Simulation summary

Q: What does r2SCAN meta-GGA give for Ti3Zn2In2 in Cmmm?
A: The formation energy per atom is -0.19 eV per atom.

Q: What does r2SCAN+U+rVV10 give for LaBi3Ni4O12 in P1?
A: The G is 68 GPa and the tensile modulus is 176 GPa.

Q: What does r2SCAN meta-GGA give for the (001) surface of Cr5B3 in I4/mcm (no spin)?
A: The surface formation energy is 3.61 J/m2.

Q: What does r2SCAN meta-GGA give for trigonal copper aluminum silicide (Cu₈AlSi₂) in P3̄m1?
A: The mass density is 7.22 g/cm3, the E_compound − E_competing phases is 40 meV/atom, the cohesive energy is 4.09 eV per atom and the density of states at the Fermi level is 0.20 per eV per atom.

Q: What does r2SCAN meta-GGA give for the (110) surface plane of orthorhombic Hf-V-Ir compound HfVIr in Cmcm?
A: The vacuum work function is 4.10 eV.

Task: estimate the r2SCAN meta-GGA result for Ho2Al3 in Fdd2 (remark: 4f moments left out).
Answer: net magnetization 0.00 Bohr magnetons per atom

Q: What does GGA-PBEsol give for orthorhombic Sc₅Ge₂Te₂ in Cmce?
A: The mass density is 5.48 g/cm3, the E_compound − E_competing phases is -5 meV/atom and the density of states at the Fermi level is 0.87 per eV per atom.

Q: What does r2SCAN+rVV10 give for monoclinic iron vanadium telluride (FeVTe₂) in P2₁/c (remark: the magnetic order is undecided)?
A: The net magnetization is 0.00 Bohr magnetons per atom.

Q: What does r2SCAN meta-GGA give for Zr4NbNi4P4 in I4/m?
A: The mass density is 7.20 g/cm3, the E_compound − E_competing phases is 42 meV/atom, the cohesive energy is 5.85 eV per atom and the density of states at the Fermi level is 0.66 per eV per atom.

Q: What does r2SCAN+rVV10 give for the (103) surface plane of tetragonal CdCuAgSiTe₄ in I4̄ (different surface termination) (remark: may be polar)?
A: The surface formation energy is 0.50 J/m2.

Task: estimate the r2SCANh result for triclinic Ga₁₇SbO₄₂As₆ in P1.
Answer: net magnetization 0.00 Bohr magnetons per atom

Task: estimate the r2SCAN meta-GGA result for 10H-ZnS in P63mc.
Answer: ionisation energy of a hydrogen-like donor 40.4 meV, effective Bohr radius of a hydrogenic donor 20.9 Å and effective static dielectric constant seen by a point charge 8.5

Task: estimate the r2SCAN+rVV10 result for Hg2UO4 in P21/c (no spin).
Answer: volume 17.2 Å^3/atom

Task: estimate the r2SCAN meta-GGA result for the (100) surface of half-Heusler TiPdSn in F-43m.
Answer: surface formation energy 1.69 J/m2

Task: estimate the r2SCAN meta-GGA result for the (013) surface plane of orthorhombic scandium zirconium germanide (ScZrGe₄) in Amm2.
Answer: surface formation energy 1.23 J/m2

Q: What does GGA-PBEsol give for hexagonal TaZr₃₆Ge₁₇N₁₈ in P6̄m2?
A: The calculated band gap is 0.00 eV.

Task: estimate the r2SCAN meta-GGA result for trigonal Hf₆ON₂ in P3̄1m.
Answer: bulk modulus B 189 GPa

Q: What does r2SCAN+rVV10 give for rhombohedral CrSiSe₃ in R3̄?
A: The net magnetization is 0.00 Bohr magnetons per atom.

Task: estimate the HSE06 hybrid DFT result for CuMgInTe3 in C2221.
Answer: calculated band gap 1.52 eV

Task: estimate the HSE06 with spin-orbit coupling where it matters, at 300 K result for tetragonal InCu₂BS₄ in I4̄.
Answer: density of states effective mass of holes calculated with the HSE06 hybrid functional 3.41 m₀

Task: estimate the r2SCAN meta-GGA result for the (110) surface of Mn2Co3Al in Cmmm.
Answer: surface formation energy 2.49 J/m2

Q: What does r2SCAN meta-GGA give for O at an interstitial site in cubic iron cobalt boride (FeCo₁₀B₃) in Fm3̄m?
A: The O–host binding energy for a single guest atom is 0.81 eV, the relaxation volume of one O interstitial is 7.1 Å3 and the change in the cell's net magnetic moment due to a single oxygen interstitial is -0.31 Bohr magnetons.

Task: estimate the r2SCAN meta-GGA result for Ag2Al2Se3S in C2.
Answer: net magnetization 0.00 Bohr magnetons per atom

Task: estimate the r2SCAN meta-GGA result for monoclinic Ni-Cu-Al compound NiCu₄Al₅ in C2/m.
Answer: formation energy per atom -0.31 eV per atom